Simulation summary

Within r2SCAN+rVV10, Cs2RbMgI5 (Immm) is found to have a calculated E$_g$^dir of 3.62 eV and a calculated fundamental gap including spin–orbit effects of 3.50 eV. BaCaI4 (P2/m) was studied in HSE06, where its calculated E$_g$^dir equals 4.21 eV, its calculated fundamental gap including spin–orbit effects equals 3.95 eV and its calculated direct gap E$_g$,dir with spin-orbit coupling included equals 3.95 eV. BaCaCdSb$_2$ (No. 36) was studied in GW (G₀W₀@r2SCAN), where its calculated E$_g$^dir equals 1.32 eV, its QP renormalization factor Z$_{VBM}$ equals 0.77, its QP weight at the CBM equals 0.77, its calculated fundamental gap including spin–orbit effects equals 0.92 eV and its calculated direct gap E$_g$,dir with spin-orbit coupling included equals 1.19 eV. SiH$_2$Br$_6$ (No. 15) was studied in HSE06, where its calculated E$_g$^dir equals 5.32 eV and its calculated fundamental gap including spin–orbit effects equals 5.23 eV. C12H11NO2S (P-1) was studied in r2SCAN+rVV10, where its calculated E$_g$^dir equals 2.57 eV. YMnInTe$_3$ (No. 62) was studied in HSE06, where its calculated E$_g$^dir equals 1.55 eV and its calculated fundamental gap including spin–orbit effects equals 1.45 eV. Rb$_2$WF$_7$ (No. 31) was studied in HSE06, where its calculated E$_g$^dir equals 2.09 eV. Tl$_3$Nd$_3$NpS$_8$ (No. 166) was studied in HSE06 (remark: 4f levels left out), where its calculated E$_g$^dir equals 1.93 eV. KTlSiSeS$_2$ (No. 12) was studied in HSE06, where its calculated E$_g$^dir equals 2.99 eV, its calculated fundamental gap including spin–orbit effects equals 2.61 eV and its calculated direct gap E$_g$,dir with spin-orbit coupling included equals 2.81 eV. SrBiF$_6$ (No. 166) was studied in HSE06, where its calculated E$_g$^dir equals 3.05 eV. Within HSE06, CsNaCoCl$_4$ (No. 11) is found to have a calculated E$_g$^dir of 4.71 eV. CsAgBiCl6 (C2) was studied in r2SCAN+rVV10, where its calculated E$_g$^dir equals 0.76 eV and its calculated fundamental gap including spin–orbit effects equals 0.68 eV. Cs3Nd2ScTe6 (C2/m) was studied in HSE06 (remark: 4f levels left out), where its calculated E$_g$^dir equals 2.37 eV, its calculated fundamental gap including spin–orbit effects equals 1.49 eV and its calculated direct gap E$_g$,dir with spin-orbit coupling included equals 2.17 eV. C$_{13}$H$_{13}$BrN$_2$O$_3$ (No. 2) was studied in HSE06, where its calculated E$_g$^dir equals 5.09 eV and its calculated fundamental gap including spin–orbit effects equals 5.06 eV. RbBe2CrF8 (R-3) was studied in HSE06, where its calculated E$_g$^dir equals 6.05 eV. Cr$_2$O$_2$ClF (No. 25) was studied in r2SCAN+U+rVV10, where its calculated E$_g$^dir equals 2.22 eV.